Computed values

r2SCAN+rVV10 run on In3AsS3 (Cm) finished: energy separation ΔE to the next valence band = 0.64 eV
r2SCAN run on SrAg2Zn10 (Fmmm) finished: plasma frequency = 5.97 eV, square root of the mean-square Fermi velocity = 7.80 ×10⁵ m/s, ρ0 × λ = 11.8 ×10⁻¹⁶ Ω m², lowest plasma frequency ωp = 5.19 eV, largest intraband plasma frequency = 6.92 eV, electrical resistivity times electron mean free path (ρ·λ) for transport along the best axis = 9.64 ×10⁻¹⁶ Ω m²
r2SCAN shifted to the HSE06 gap run on AcAgO2 (P6_3/mmc) finished: RI at 589 nm (polarization ⊥ c) = 2.08, refractive index at 589 nm for light polarized along c = 2.02
r2SCAN run on SrReO4Cl (C2/m) finished: average QTAIM atomic volume of Sr = 17.5 Å^3, average QTAIM atomic volume of Re = 11.8 Å^3, average QTAIM atomic volume of O = 18.2 Å^3, average QTAIM atomic volume of Cl = 36.0 Å^3
r2SCAN+U run on BiNiIn2O6 (R3) finished: relative change in magnetic moment per unit volumetric strain, (dM/M)/(dV/V) = 0.23, bulk modulus B = 154 GPa
r2SCAN run on B8 aluminum monophosphide finished: plasma frequency = 3.10 eV, square root of the mean-square Fermi velocity = 7.81 ×10⁵ m/s, ρ0 × λ = 43.9 ×10⁻¹⁶ Ω m², lowest plasma frequency ωp = 2.75 eV, largest intraband plasma frequency = 3.70 eV, electrical resistivity times electron mean free path (ρ·λ) for transport along the best axis = 31.3 ×10⁻¹⁶ Ω m²
r2SCAN run on CoNi12Rh3 (P4/mmm) finished: average QTAIM atomic volume of Co = 10.4 Å^3, average QTAIM atomic volume of Ni = 10.6 Å^3, average QTAIM atomic volume of Rh = 14.5 Å^3
r2SCAN run on Y3Ag3TeS8 (R-3m) finished: density of states effective mass for electrons = 0.92 m0, conduction-band effective DOS at 300 K = 2.2e+19 cm^-3, E_CB2 − E_CB1 = 0.77 eV, mh* = 0.62 m0, valence band DOS mass = 1.6 m0, effective density of states in the valence band at 300 K = 5e+19 cm^-3
r2SCAN run on Ba4AgN (P2_1/c) finished: cell volume per atom = 44 Å³/atom
r2SCAN run on Mg2IrCu (P4/mmm) finished: Cu quadrupolar coupling constant CQ (absolute value) = 17.6 MHz, highest nuclear quadrupole resonance frequency of copper = 8.78 MHz
r2SCAN+rVV10 run on C2H5Li2NO6S (Pna2_1) finished: electron effective mass along the b axis = 2.8 m0, electron mass parallel to the c-axis = 3.8 m0
r2SCAN run on NbPd4Au2 (P1) finished: calculated Eg (with SOC) = 0.00 eV
r2SCAN run on SrCu3Zn2 (Cmcm) finished: g(EF) = 0.44 per eV per atom
r2SCAN run on Zr3NiRhPdAl3 (P-6) finished: plasma frequency = 2.96 eV, square root of the mean-square Fermi velocity = 4.02 ×10⁵ m/s, ρ0 × λ = 26.0 ×10⁻¹⁶ Ω m², lowest plasma frequency ωp = 1.18 eV, largest intraband plasma frequency = 4.84 eV, electrical resistivity times electron mean free path (ρ·λ) for transport along the best axis = 10.3 ×10⁻¹⁶ Ω m²
r2SCAN run on TlInHfF6 (P4_2nm) finished: closest Hf–F contact distance = 1.98 Å, closest In–F contact distance = 2.47 Å, closest Tl–F contact distance = 2.57 Å
r2SCAN shifted to the HSE06 gap run on K3Ac3NpO8 (R-3m) finished: RI at 589 nm (polarization ⊥ c) = 1.86, refractive index at 589 nm for light polarized along c = 1.75